Calculated properties

Crystal & Space group & Theory & Remark & Result \\
\hline
Cd4SnS5 & I4/mmm, No. 139 & PET-MAD-S 1.6 (machine-learned potential) & without LO-TO splitting & maximum zone-center phonon frequency (no LO-TO splitting) 276 cm-1 \\
NbSn3S7Se & P3m1, No. 156 & r²SCAN+rVV10 & without LO-TO splitting & maximum zone-center phonon frequency (no LO-TO splitting) 370 cm-1 \\
Ta5Ru3 & Cmmm & PBEsol & - & electronic density of states near the Fermi level (within about 0.2 eV) 0.630 states/eV per atom; modulus of rigidity (Hill average) 101.7 GPa; VRH-averaged elastic modulus E 269.8 GPa; Poisson's ratio (Hill) 0.327; polycrystalline P-wave velocity 5.006 km/s; S-wave velocity of the polycrystalline material 2.538 km/s \\
Cd2BeSeTe2 & Imm2, No. 44 & PET-OMAD-S (machine-learned potential) & - & modulus of rigidity (Hill average) 18.74 GPa; VRH-averaged elastic modulus E 49.92 GPa; Poisson's ratio (Hill) 0.332; polycrystalline P-wave velocity 3.626 km/s; S-wave velocity of the polycrystalline material 1.819 km/s; Debye temperature from elastic wave velocities 200.6 K \\
WTaAl10 & P312, No. 149 & SG4 & - & electronic density of states near the Fermi level (within about 0.4 eV) 0.393 states/eV per atom \\
Sn3SbO4F3 & R3, No. 146 & r2SCAN & - & orientationally averaged effective hole mass (harmonic average) 2.263 m₀ \\
BaSrAuAs & F-43m, No. 216 & PBEsol & doubtful & mean clamped-ion dielectric constant 23.26; orientationally averaged refractive index in the long-wavelength limit 4.823 \\
Rb2Be2BrCl5 & Cm & PBEsol & - & static relative permittivity 5.7 \\